Calculated properties

[r2SCAN+rVV10] Ge₃P₄ in P4̄3m, (100) face: semilocal electron affinity = 4.99 eV, semilocal ionisation energy = 5.32 eV